First-principles data

Task: estimate the RPBE result for W at the Σ11 symmetric tilt grain boundary of bcc Mo with boundary plane (113) and tilt axis [1-10] (one impurity atom per 0.99 nm²) (remark: the same calculation in r2SCAN missed its lab check).
Answer: segregation energy at the most stable site, relative to a substitutional site in bulk Mo (negative = favorable segregation) 0.01 eV

Q: What does r2SCAN with a full core hole give for an O atom (neighbours Ga at 1.88 Å (which has 4 O), Zn at 2.00 Å (3 O), Zn at 2.10 Å (4 O), In at 2.18 Å (5 O); 2.97 Å from the defect) at an O vacancy (charge +2; the missing O was bonded to 1 In, 1 Ga and 2 Zn; nearest metals Zn at 2.2 Å, In at 2.5 Å, Ga at 2.7 Å, Zn at 3.0 Å and In at 3.5 Å) in a-InGaZnO4 (cooling rate 3 K/ps) (1 eV broadening, energies calibrated against the measured ZnO peak) (remark: not checked against measurements; a learned potential made the glass; includes a lasting rearrangement of the glass)?
A: The O K-edge absorption intensity at the top of peak 1 of 5 (as a cross section) is 0.90 Mb, the cross section at the 2nd of 5 maxima in the O K-edge NEXAFS is 1.06 Mb, the absolute height of the 3rd of 5 oxygen K-edge absorption peaks is 1.07 Mb, the σ_peak (O K-edge, peak 4 of 5) is 0.46 Mb and the σ_peak (O K-edge, peak 5 of 5) is 0.30 Mb.

Task: estimate the r²SCAN result for the asymmetric 43.2° grain boundary (5 -8 4)/(-10 -2 1) (Σ35) in L12 Zr3Al (remark: not checked against measurements).
Answer: γ_GB 1.01 J/m^2

Task: estimate the r2SCAN+rVV10 result for anatase TiO2:Hf (3 Hf_Ti per 8 f.u.) (stress-free P2 structure, one SQS configuration, indexed on the ideal anatase cell with a ≤ b) (remark: not checked against measurements; includes local shifts around the defects).
Answer: average polar shift of Ti in the a direction 0.005 Å, average polar shift of Ti in the b direction 0.005 Å, avg. Ti polar shift ∥ c 0.000 Å and polarization estimated from nominal ionic charges 0.6 μC/cm²

Q: What does DLPNO-CCSD(T)/CBS//B3LYP-D4 plus ωB97M-V/SMD solvation give for H2O2 + Si(OH)3(CH2SiH3) → H2O + Si(OH)3(OCH2SiH3) (in water) (solutes in molecular (undissociated) form, 1 M in pure water, implicit solvation only) (remark: checked against only a few measurements)?
A: The change in Gibbs energy on reaction at 25 °C is -315.1 kJ/mol.

Task: estimate the DD-r2SCAN result for tellurium incorporated on the silicon sublattice neighboring a vacancy on the silicon sublattice in 4H-CSi (at the lowest point of the migration energy curve) (remark: a rival form or path lies close; not checked against measurements).
Answer: charge-state +1 relaxation volume, Fermi level pinned to the valence band edge -0.6 Å^3 and relaxation volume for q = +1, E_F at the CBM -0.1 Å^3

Task: estimate the scalar-relativistic ωB97M-V result for an isolated system of one neutral bromine atom and one neutral niobium atom (lowest-energy state found, with respect to the isolated atoms) (remark: not checked against measurements).
Answer: interatomic potential at 0.3 Å 9037.5 eV, interatomic potential at 0.35 Å 6038.9 eV, interatomic potential at 0.4 Å 4202.9 eV, interatomic potential at 0.45 Å 3056.4 eV, interatomic potential at 0.5 Å 2222.5 eV and interatomic potential at 0.6 Å 1184.4 eV

Q: What does rev-vdW-DF2//r2SCAN+rVV10 give for the reaction Ru(acac)2(CO)2 → Ru(acac)(CO)2* + acac* (Ru(acac)2(CO)2 = bis(acetylacetonato)dicarbonylruthenium) on Cu2O(100) with a bridging OH density of 5.6 nm⁻², as a model of the native oxide on Cu (1.43 nm² surface unit cell) (remark: not checked against measurements)?
A: The reaction energy before product desorption, relative to the separated reactants is 0.13 eV.

Task: estimate the r2SCAN+rVV10 result for an unsupported monoclinic θ-Al2O3(-201) film (C2/m, 8 cation layers) (Miller indices referred to a 11.8 × 2.9 × 5.6 Å cell, clean surface) (remark: the same calculation in HSE06 missed its lab check; the k-mesh can miss a band edge).
Answer: ionisation potential from the bulk valence band maximum averaged over the two faces 8.29 eV

Q: What does LC-ωPBE-D3(BJ)/SMD//B3LYP-D4 give for Si–C bond cleavage by aqueous HF2⁻ in the low-k organosilicate cluster model Si(OSiH3)2(OH)-CH3 (microsolvated by 3 extra waters, 1 mol/L etchant, associative route) (remark: this method missed its lab check; the change with temperature is unreliable)?
A: The log10 k (Eyring, per bond, k in s⁻¹, 80 °C, 1 M etchant) is -13.2.

Q: What does PBE0-D3(BJ)/SMD//B3LYP-D4 give for HF2⁻ attack on a Si(OSiH3)3-OH cluster representing SiO2 with Si–O bond rupture in aqueous medium (microsolvated by 3 extra waters, 1 mol/L etchant, associative route) (remark: this method missed its lab check)?
A: The ΔG of the reactant complex vs. separated reactants (25 °C) is 22.4 kJ/mol, the ΔG(separated reactants → TS1) for Si-F formation with 2 H transfers at 25 °C is 55.2 kJ/mol, the ΔG of the first intermediate (adduct) vs. separated reactants at 25 °C is 38.3 kJ/mol, the free energy of the second transition state (2 hydrogen transfers) with respect to the isolated reactants at 25 °C is 48.4 kJ/mol, the relative Gibbs energy of the adduct INT2 (25 °C, separated reactants as zero) is 40.2 kJ/mol and the Gibbs energy ΔG of the Si–O bond-breaking transition state TS3 at 25 °C referenced to infinitely separated reactants is 56.4 kJ/mol.

Q: What does DLPNO-CCSD(T)/CBS//B3LYP-D4 plus ωB97M-V/SMD solvation give for SiH3F + H2O2 → H2O + SiH2F(OH) (in water) (solutes in molecular (undissociated) form, 1 M in pure water, implicit solvation only) (remark: checked against only a few measurements)?
A: The change in Gibbs energy on reaction at 25 °C is -455.1 kJ/mol.